DFT results

HSE06@PBE run on SnPbSeS, two-dimensional crystal finished: calculated energy gap = 1.7 eV
r2SCAN run on Pt2SnS2TeSe3, two-dimensional crystal finished: calculated energy gap = 1.7 eV
GLLB-SC run on trigonal Ga2SeS [P-3m1, No. 164] finished: calculated energy gap = 2.1 eV
PBE run on Sn4P3 [R-3m], (10-11) surface, 6.9 Å film finished: calculated energy gap = 0.0 eV